{"compound": "reaction HfHCpN* → HfHN* + (Cp)* on Hf/N-terminated HfN(100)", "method": "r²SCAN+rVV10//rev-vdW-DF2", "remark": "this method puts whole depositions too far uphill", "reaction energy with each species adsorbed separately [eV]": 0.88}
{"compound": "a-SiO2 slab with a surface OH concentration of 4.1 per nm²", "system": "reaction O-H* + O-Ga(OH)2* → (O)2Ga(OH)* + H2O (condensation; following O-H* + GaMe3 → O-GaMe2* + CH4 and then O-GaMe2* + H2O → O-GaMe(OH)* + CH4 and then O-GaMe(OH)* + H2O → O-Ga(OH)2* + CH4; the grafted Ga is bonded to one O and one OH of the surface), 1.45 nm² cell", "method": "r²SCAN+rVV10", "remark": "not checked against measurements; one patch of a glass that a learned potential made", "E(separated products) − E(initial state) [eV]": 0.73, "energy of reaction to the adsorbed products, without desorption [eV]": -0.35, "desorption energy of the gas-phase product [eV]": 1.08}